Simulation summary

Calculations on polar orthorhombic (Pca21) Hf0.5Zr0.5O2 with Ce on 6.25% of the cation sites ((001) film at -2% biaxial strain, one quasi-random Hf15Zr15Ce2O64 cell, uniform polarization reversal through the tetragonal structure) with LDA (remark: not checked against measurements) yield a polarization reversal barrier of 40.4 meV per formula unit, a total energy change on polarization reversal with the dopant configuration frozen of 2.6 meV per formula unit and a ½ΔP on switching, c-axis component of 58.4 μC/cm2. Calculations on one Kr atom in amorphous phase of AlN (lowest-energy solute site in one amorphous cell, centred 1.98 Å from the nearest atom of the solute-free host, minimum solute–host separation r(Kr–N) = 2.63 Å) with rev-vdW-DF2 on r²SCAN+rVV10 geometries (remark: not checked against measurements; a learned potential made the glass; bonds of the glass change) yield a solution energy (relative to the free gas, negative if bound) of 3.10 eV.